DFT results

Compound	Space group	System	Method	Result
CrIrNi	-	(010) thin film, about 8 Å thick, orientation given in the ordered crystal's axes, with tungsten in place of the outermost chromium	MS1	work function 5.3 eV
ZnGa3Al12	P4/mmm, no. 123	neutral Al_Ga (site 1 of 2), 32 atoms per supercell	PBEsol	density of states within about 0.4 eV of the Fermi level 0.412 states/eV per atom